First-principles data

Sn6SiS2O6 (R3m, rhombohedral) by r2SCAN+rVV10 -> directionally averaged hole effective mass (harmonic mean) 1.224 m_e, maximum zone-centre vibrational frequency of the computational cell 873.8 cm⁻¹